## the 180° domain wall on (31-40) in wurtzite InN, an IDB* with a kink every 3½ cells, whose step moves those kinks, at -2% biaxial strain across the polar axis
DFT-r2SCAN results
remark: not checked against measurements; one structure has almost no gap
wall energy: 258.7 mJ/m²
barrier for the whole wall to move one step: 123.8 mJ/m²